First-principles data

LuBiGa$_{2}$O$_{6}$ in No. 123 by PBEsol => computed direct band gap 2.394 eV
K2TiCl6 in P21/c, on the lattice of K2SnCl6 by LDA (remark: doubtful) => CBM effective mass 4.02 m0